{"formula": "BeZnBr4", "sg": "I222", "xc": "r2SCAN+D3(BJ)", "enthalpy of formation [eV per atom]": -1.23}
{"formula": "β-Ga2O3", "sg": "C2/m", "case": "-1.2% biaxial strain in the (100) plane", "measured": "unstrained Ga2O3 (C2/m): static permittivity = 10 (approximate)", "xc": "DFT (PBEsol)", "static k value": 11.7}
{"formula": "CsAgF2", "sg": "R-3m", "xc": "PET-MAD-S 1.6+D3(BJ) (machine-learned potential)", "softest optical mode frequency at q = 0 (negative if unstable) [1/cm]": 66.81}
{"formula": "β-Ti3Au", "sg": "Pm-3n", "xc": "HSE06 hybrid DFT", "remark": "doubtful: it includes the strain energy of another functional's geometry", "enthalpy of formation [eV per atom]": -0.35}